Calculated properties

Pb4GeS5 (I4)
functional: HSE06
calculated bandgap energy: 0.98 eV